Formula & Symmetry & Functional & Energy width of the hyperbolic regime [eV] & Chroma in the L*a*b* color space & CIELAB lightness & red–green coordinate a* & b* color value (+ yellow, − blue) & Smallest principal value of ħω_p [eV] \\
\hline
Zr5Sb3S & P63/mcm & r2SCAN & 0.00 & 10 & 77 & 3 & 9 & 2.41 \\
Y$_4$ZnTe$_3$ & Pm$\bar{3}$m, #221 & r²SCAN+rVV10 & 0.00 & 3 & 60.1 & 1 & 2 & 2.76 \\